Computed values

formula, symmetry, theory, excess enthalpy over a mechanical mixture of Pmm2 GaAl7As8 and Pmm2 GaAl7Sb8 [meV atom⁻¹]
ordered Ga0.125Al0.875Sb0.875As0.125, Pmm2, HSE06 hybrid DFT, 20.65